1. trigonal Bi₃Te₂Se in P3m1, #156, biaxial ε∥ = -0.8%, (0001) plane: PBE+D3(BJ) unit-cell parameter a 4.319 Å, lattice constant c 23.64 Å, mass density 8.357 g/cm3, mean NN distance 3.042 Å, minimum first-shell distance around Bi 2.899 Å, first-shell Bi bond distance (max.) 3.254 Å